| Formula | Symmetry | System | Functional | Remark | Substitution energy [eV] |
|---|---|---|---|---|---|
| Ga4N3As | Cm | Pb substituting for Ga (next to 3 N), 1 in 16 | PBEsol | - | 3.2 |
| Ir3Ni5Si8 | Cm | Pd dopant on an Ir site (Pd(Ir)) (6-fold site), 1 out of 6 | r2SCAN | - | 0.7 |
| Ba2Ti2Fe2As4O | Fmmm | P dopant on an As site (P(As)) (next to 4 Ti), 1 out of 12 | r2SCAN+SOC | doubtful: it includes the strain energy of another functional's geometry | -0.1 |
| LaYSbTe | R3m | Bi dopant on a Sb site (Bi(Sb)), 1 out of 7 | r2SCAN | - | 0.6 |
| SrRuIrSi2 | I-4m2 | Mo substituting for Ru, 1 in 5 | LDA | doubtful: it includes the strain energy of another functional's geometry | 1.5 |
| Mo3C2Si | P6_3/mmc | Re dopant on a Mo site (Re(Mo)) (6-fold site), 1 out of 24 | r2SCAN | - | 1.6 |
| Mg2RhNiSb2 | C2/c | Si dopant on a Sb site (Si(Sb)), 1 out of 8 | MACE-MPA-0 (machine-learned potential) | - | 0.0 |
| BaMgLa2O5 | Immm | Sr dopant on a Ba site (Sr(Ba)), 1 out of 5 | PET-OMAD-S (machine-learned potential) | - | 0.1 |
| Cu3AsS4 | I-42m | Ga dopant on a Cu site (Ga(Cu)) (site 1 of 2), 1 out of 12 | r2SCAN | - | -0.1 |
| VIr2Zn | P4/mmm | Ga dopant on a Zn site (Ga(Zn)), 1 out of 8 | rev-vdW-DF2 | doubtful: it includes the strain energy of another functional's geometry | -0.5 |
| PdF4 | I41md | Ag substituting for Pd, 1 in 8 | PET-OMat-S (machine-learned potential) | - | 1.8 |
| Hf2NbS3Te3 | P3m1 | Ta substituting for Nb, 1 in 4 | PET-OMat-S (machine-learned potential) | doubtful: it includes the strain energy of another functional's geometry | 0.1 |
| Mg2HfZrN4 | P2/m | Y substituting for Zr, 1 in 4 | r2SCAN+SOC | - | 2.4 |
| iridium oxide | P4_2/mnm | vanadium dopant on an Ir site, 1 out of 8 | r2SCAN+rVV10 | - | -5.1 |
| Sc5Ge3 | P63/mcm | Au substituting for Sc (8-fold site), 1 in 20 | r2SCAN+SOC | doubtful: it includes the strain energy of another functional's geometry | 1.6 |
| Pb8S3Se3Te2 | Pm | Al dopant on a Pb site (Al(Pb)) (site 1 of 8), 1 out of 16 | PBEsol | - | 0.2 |
| CrNiP | P-62m | S dopant on a P site (S(P)) (9-fold site), 1 out of 9 | HSE06 | doubtful: it includes the strain energy of another functional's geometry | 0.8 |
| SrGe2P2 | R-3m | C dopant on a P site (C(P)), 1 out of 14 | SevenNet-l3i5 (machine-learned potential) | doubtful: it includes the strain energy of another functional's geometry | 2.3 |
| fluorite-type PtIn2 | - | Ru dopant on a Pt site (Ru(Pt)), 1 out of 8 | r2SCAN | doubtful | 1.9 |
| Ag2GeSSe2 | Cmc2_1 | Sb dopant on a Ge site (Sb(Ge)), 1 out of 6 | PET-MAD-S 1.6 (machine-learned potential) | - | 0.5 |
| CaCo2BP | I4mm | Mn dopant on a Co site (Mn(Co)), 1 out of 10 | r2SCAN | - | 0.6 |
| MgAuBiTe3 | P2_1/m | Na dopant on a Mg site (Na(Mg)), 1 out of 4 | LDA | doubtful: it includes the strain energy of another functional's geometry | 0.1 |
| ordered Ge0.125Si0.875 | R-3m | Mg dopant on a Si site (Mg(Si)) (next to 6 Si), 1 out of 28 | PET-OMat-S (machine-learned potential) | - | 0.1 |
| 1T-vanadium disulfide | - | Sb dopant on a vanadium site (Sb(V)), 1 out of 9 | LDA | doubtful: it includes the strain energy of another functional's geometry | 3.4 |